Computed values

TaRuRhGa (F4̄3m, #216) by HSE06 (remark: without LO-TO splitting) => highest phonon wavenumber at q = 0 (without LO–TO splitting) 191 cm-1
HfSn₃S₃Se₅ (P3m1, #156) by r2SCAN+rVV10 => lowest optical phonon frequency at Γ (imaginary shown as negative) 14.76 cm-1
TaNiIr₂ (I4̄m2, #119) by PBEsol => density of states N(E) averaged over approximately EF ± 0.2 eV 1.190 states/eV per atom, average band velocity magnitude at EF 2.028 10⁵ m/s, Hill shear modulus 134.1 GPa, isotropic Young's modulus in the Voigt–Reuss–Hill (VRH) scheme 351.3 GPa, C11 430.4 GPa, C12 263.4 GPa
HfZrSi (P6₃/mmc, #194) by PET-OMat-S (machine-learned potential) => lowest optical phonon frequency at Γ (imaginary shown as negative) 63.51 cm-1
Rb₂SCl₆ (Fm3̄m, #225), +1% strain applied along the [111] axis by PBEsol+D3(BJ) => cell volume per atom 25 A^3/atom
CdMoN₂ (P6₃/mmc, #194) by r2SCAN => density of states N(E) averaged over approximately EF ± 0.2 eV 0.090 states/eV per atom
Mo₄Rh (R3̄m, #166) by HSE06 (remark: doubtful: it includes the strain energy of another functional's geometry) => formation energy from the elements 0.1 eV/atom
Na7BiO6 (R3) by PBEsol (remark: without LO-TO splitting) => highest phonon wavenumber at q = 0 (without LO–TO splitting) 525 cm-1
CaZr₂Ir₂ (I4/mmm, #139), +3% isotropic strain within the (001) plane by PBEsol => cell volume per atom 22 A^3/atom
MgYPt₄ (F4̄3m, #216) by PBEsol => cell volume per atom 18 A^3/atom
H₃F₂ (P1, #1), under 6 GPa by PET-OMAD-S+D3(BJ) (machine-learned potential) => lowest optical phonon frequency at Γ (imaginary shown as negative) 86.31 cm-1
Cs2Rb2BeAsP (R3m), +1.5% biaxial strain in the (0001) plane by PET-OMat-S (machine-learned potential) => cell volume per atom 42 A^3/atom